Q: What does DFT-PBE give for Cd2LaTaN4 (space group I-4m2)?
A: The volume is 14.5 Å³ per atom.

Q: What does DFT-r2SCAN give for PtIn2 (space group Fm-3m) (+2% biaxial strain in the (001) plane) (remark: without LO-TO splitting)?
A: The highest zone-center phonon is 144 cm⁻¹.

Q: What does DFT-PBE give for Pb2ScBiO6 (space group P4/mmm) (at 3 gigapascals)?
A: The lattice constant a is 4.169 Å, the lattice constant c is 8.287 Å, the density is 8.810 g/cm³, the mean distance to the nearest neighbour is 2.210 Å, the shortest distance from Bi to its first shell of neighbours is 2.062 Å and the longest distance from Bi to its first shell of neighbours is 2.085 Å.

Q: What does DFT-PBEsol give for B2 AuZn ((001)-plane biaxial strain: +2%, cell clamped out of plane)?
A: The lowest optical phonon at the zone centre (negative if imaginary) is 123.5 cm⁻¹.

Task: estimate the DFT-PBE result for Y3TaO7 (space group Cmcm) ((001)-plane biaxial strain: -1%).
Answer: hole mass (harmonic mean over directions) 1.742 m_e, energy relative to the unstrained cell 2.569 meV/atom and mean in-plane stress, positive in tension -2.866 GPa

Task: estimate the DFT-PBE result for a sheet of CaHBr.
Answer: ionization energy 7.31 eV

Q: What does DFT-PBEsol give for Ge2ZrTiO6 (space group Fm-3m)?
A: The formation energy is -2.11 eV per atom.

Task: estimate the PET-MAD-S 1.6 (machine-learned potential) result for Na4AsF (space group R-3m).
Answer: elastic constant C11 36.31 GPa, elastic constant C12 19.11 GPa, elastic constant C13 7.64 GPa, elastic constant C33 78.46 GPa and elastic constant C44 11.83 GPa

Q: What does PET-OMat-S (machine-learned potential) give for LaGaAs (space group I-4m2)?
A: The lowest optical phonon at the zone centre (negative if imaginary) is -39.95 cm⁻¹.

Q: What does DFT-PBEsol give for lacunar spinel Mo4AlS8 (space group F-43m) (at 1.5 gigapascals) (remark: doubtful: the smearing may have much effect on the result)?
A: The magnetic moment is 0.03 μB per atom.

Q: What does PET-OMat-S (machine-learned potential) give for Ag5In (space group Pmm2)?
A: The bulk modulus is 76 GPa.

Q: What does DFT-PBE give for Na2SrSnO4 (space group P-6m2) (ε_[0001] = +0.8%, uniaxial) (remark: doubtful)?
A: The hole mass (harmonic mean over directions) is 2.890 m_e.